Computed values

formula  space group  case  functional  remark  magnetization M [Bohr magnetons per atom]  experiment
MnCoNi2  No. 47  biaxially strained by -2.4% in the (001) plane  PW91  not the ground state  1.29  -
Te2V2O9  Fdd2  -  PBE+U  -  0.00  -
Co2As  No. 129  -  LDA  -  0.27  -
MnNbP2  No. 164  pressure: 1.5 GPa  AM05  -  0.39  -
Co4NiAl5  No. 83  -  TPSS  -  0.15  -
Ti2NbVO8  No. 47  (001) in-plane biaxial strain of -1.5%, no out-of-plane cell relaxation  PBE  -  0.14  -
HoN  Fm-3m  -  r2SCAN+rVV10  -  2.00  saturation moment per atom 4.6 μB (0 K)
MnZnO2  No. 141  -  PBEsol  -  1.24  -